Calculated properties

Crystal, Symmetry, Theory, Remark, Enthalpy of mixing ΔH_mix from the F-43m end members GaSb and GaBi [meV/atom]
Bi1 Ga4 Sb3, P-43m, hybrid DFT (HSE06), doubtful: it includes the strain energy of another functional's geometry, 5.703
Bi1 Ga2 Sb1, P-4m2, DFT (r2SCAN), -, 6.916